Computed values

Task: estimate the rev-vdW-DF2 result for CHCHCHCHCCHC* on Rh(111).
Answer: shortest C–Rh bond length between adsorbate and surface 1.96 Å and maximum C-C bond length within the adsorbate 1.46 Å